First-principles data

Be2SnGeP4(100) surface (space group #82), 10.5 Å slab by HSE (remark: doubtful: the cells may differ in a second way, such as a distortion that only some of them made, so their differences needn't come from the stated change) -> electron affinity 4.03 eV
Lu2Ni2In(100) surface (space group #127), 3.6 Å slab by r²SCAN -> theoretical band gap 0.00 eV
TaW7 (space group Pm-3), Zr substituting for Ta, 1 in 8 by GGA-PBEsol (remark: doubtful) -> density of states within about 0.4 eV of the Fermi level 0.515 states/eV per atom
BaSb2AlGaO7 (space group #146) by PBE0 (remark: doubtful: it includes the strain energy of another functional's geometry) -> energy of mixing from BaSb2Al2O7 and BaSb2Ga2O7 in the R32 structure -0.074 meV/atom
SrNi2Si2 (space group I4/mmm) by GGA-PBEsol -> density of states within about 0.2 eV of the Fermi level 0.611 states/eV per atom, shear modulus (Hill average) 54.46 GPa, Young's modulus (Hill average) 136.1 GPa, elastic constant C11 196.8 GPa, elastic constant C12 44.23 GPa, elastic constant C13 61.23 GPa
Pt3In2 (space group #194), substitutional silicon on the indium site (site 3 of 3), on 1 of 16 sublattice sites by SevenNet-0 (machine-learned potential) -> substitution energy -0.16 eV
La8P3NTe4 (space group #166), neutral phosphorus on the tellurium site (site 2 of 2), 32-site supercell by r²SCAN -> density of states within about 0.4 eV of the Fermi level 0.381 states/eV per atom
FeCoAl2 (space group #51), substitutional gallium on the aluminum site (next to 2 Co and 6 Fe), on 1 of 16 sublattice sites by vdW-DF2 -> density of states within about 0.4 eV of the Fermi level 0.711 states/eV per atom, spin polarisation near the Fermi level -26.84 %
Cd3Zn2SeTe2S2 (space group #6) by MACE-MPA-0 (machine-learned potential) -> bulk modulus 44 GPa
BaCaAg2As2 (space group #164) by PET-OMAD-S (machine-learned potential) -> shear modulus (Hill average) 31.62 GPa, Young's modulus (Hill average) 78.94 GPa, elastic constant C11 124.2 GPa, elastic constant C12 42.35 GPa, elastic constant C13 29.19 GPa, elastic constant C33 58.15 GPa
MnGa (space group #166), substitutional lead on the gallium site (site 2 of 3), on 1 of 13 sublattice sites by HSE12s (remark: doubtful) -> net spin moment of the cell 49.87 μB
Cs2AlF5 (space group #123) by r²SCAN -> elastic constant C33 84.62 GPa, elastic constant C44 19.53 GPa, Poisson's ratio (Hill average) 0.257, longitudinal speed of sound in a polycrystal 3.672 km/s, transverse speed of sound in a polycrystal 2.099 km/s, elastic Debye temperature 252.6 K